compound	space group	case	method	remark	result
TiN (titanium nitride)	Fm-3m, No. 225	in hydrostatic tension	RPBE	past the first instability in r2SCAN	stress under hydrostatic tension at 6% mean linear strain 31.4 GPa; stress under hydrostatic tension at 8% mean linear strain 36.7 GPa; stress under hydrostatic tension at 10% mean linear strain 40.3 GPa; stress under hydrostatic tension at 12% mean linear strain 42.5 GPa; stress under hydrostatic tension at 14% mean linear strain 43.7 GPa; stress under hydrostatic tension at 16% mean linear strain 44.1 GPa
WSi2 (tungsten silicide)	I4/mmm, No. 139	C11b structure, in hydrostatic tension	PBEsol	past the first instability in r2SCAN	stress under hydrostatic tension at 10% mean linear strain 34.5 GPa; stress under hydrostatic tension at 12% mean linear strain 35.7 GPa; stress under hydrostatic tension at 14% mean linear strain 34.7 GPa
CoSi2 (cobalt silicide)	Fm-3m, No. 225	fluorite-type structure, in hydrostatic tension	r2SCAN	-	stress under hydrostatic tension at 12% mean linear strain 28.6 GPa; stress under hydrostatic tension at 14% mean linear strain 29.0 GPa; stress under hydrostatic tension at 16% mean linear strain 28.9 GPa; stress under hydrostatic tension at 18% mean linear strain 28.4 GPa
Ge	Fd-3m, No. 227	in hydrostatic tension	RPBE	-	stress under hydrostatic tension at 0.8% mean linear strain 1.25 GPa; stress under hydrostatic tension at 2% mean linear strain 2.78 GPa; stress under hydrostatic tension at 4% mean linear strain 4.78 GPa; stress under hydrostatic tension at 6% mean linear strain 6.18 GPa; stress under hydrostatic tension at 8% mean linear strain 7.13 GPa; stress under hydrostatic tension at 10% mean linear strain 7.73 GPa
Ru	P63/mmc, No. 194	in hydrostatic tension	PBEsol	past the first instability in r2SCAN	stress under hydrostatic tension at 10% mean linear strain 48.8 GPa; stress under hydrostatic tension at 12% mean linear strain 50.6 GPa; stress under hydrostatic tension at 14% mean linear strain 50.9 GPa; stress under hydrostatic tension at 16% mean linear strain 50.3 GPa; stress under hydrostatic tension at 18% mean linear strain 49.0 GPa
NiAl intermetallic	Pm-3m, No. 221	in hydrostatic tension	RPBE	past the first instability in r2SCAN	stress under hydrostatic tension at 10% mean linear strain 22.6 GPa; stress under hydrostatic tension at 12% mean linear strain 23.7 GPa; stress under hydrostatic tension at 14% mean linear strain 24.3 GPa; stress under hydrostatic tension at 16% mean linear strain 24.3 GPa; stress under hydrostatic tension at 18% mean linear strain 23.8 GPa; stress under hydrostatic tension at 20% mean linear strain 23.0 GPa
InP (indium phosphide)	F-43m, No. 216	in hydrostatic tension	r2SCAN	-	stress under hydrostatic tension at 12% mean linear strain 10.3 GPa; stress under hydrostatic tension at 14% mean linear strain 10.4 GPa; stress under hydrostatic tension at 16% mean linear strain 10.4 GPa; stress under hydrostatic tension at 18% mean linear strain 10.1 GPa
GaN (gallium nitride)	P63mc, No. 186	wurtzite structure, in hydrostatic tension	RPBE	-	stress under hydrostatic tension at 0.8% mean linear strain 3.65 GPa; stress under hydrostatic tension at 2% mean linear strain 8.38 GPa; stress under hydrostatic tension at 4% mean linear strain 14.5 GPa; stress under hydrostatic tension at 6% mean linear strain 18.9 GPa; stress under hydrostatic tension at 8% mean linear strain 21.8 GPa; stress under hydrostatic tension at 10% mean linear strain 23.6 GPa
Rh	Fm-3m, No. 225	in hydrostatic tension	RPBE	-	stress under hydrostatic tension at 0.8% mean linear strain 5.35 GPa; stress under hydrostatic tension at 2% mean linear strain 12.1 GPa; stress under hydrostatic tension at 4% mean linear strain 20.6 GPa; stress under hydrostatic tension at 6% mean linear strain 26.2 GPa; stress under hydrostatic tension at 8% mean linear strain 29.7 GPa
RuAl	Pm-3m	in hydrostatic tension	r2SCAN	run without spin, though a magnetic state lies lower at the highest stress	stress under hydrostatic tension at 0.8% mean linear strain 5.04 GPa; stress under hydrostatic tension at 2% mean linear strain 11.6 GPa; stress under hydrostatic tension at 4% mean linear strain 20.1 GPa; stress under hydrostatic tension at 6% mean linear strain 26.4 GPa; stress under hydrostatic tension at 8% mean linear strain 30.7 GPa; stress under hydrostatic tension at 10% mean linear strain 33.6 GPa
TaN (tantalum nitride)	P-6m2, No. 187	WC-type structure, in hydrostatic tension	RPBE	past the first instability in r2SCAN	stress under hydrostatic tension at 12% mean linear strain 51.2 GPa; stress under hydrostatic tension at 14% mean linear strain 52.3 GPa; stress under hydrostatic tension at 16% mean linear strain 52.4 GPa; stress under hydrostatic tension at 18% mean linear strain 51.8 GPa; stress under hydrostatic tension at 20% mean linear strain 50.6 GPa
HfO2 (hafnium oxide)	P21/c, No. 14	baddeleyite structure, axes a < b < c, β = 100°, in hydrostatic tension	r2SCAN	-	stress under hydrostatic tension at 0.8% mean linear strain 4.86 GPa; stress under hydrostatic tension at 1.4% mean linear strain 8.40 GPa; stress under hydrostatic tension at 1.7% mean linear strain 10.0 GPa; stress under hydrostatic tension at 2% mean linear strain 11.6 GPa; stress under hydrostatic tension at 2.5% mean linear strain 13.6 GPa; stress under hydrostatic tension at 3% mean linear strain 14.6 GPa
Ga2O3 (gallium oxide)	C2/m, No. 12	β-gallia-type structure, axes b < c < a, β = 104°, in hydrostatic tension	r2SCAN	-	stress under hydrostatic tension at 0.8% mean linear strain 4.14 GPa; stress under hydrostatic tension at 2% mean linear strain 9.55 GPa; stress under hydrostatic tension at 3% mean linear strain 13.4 GPa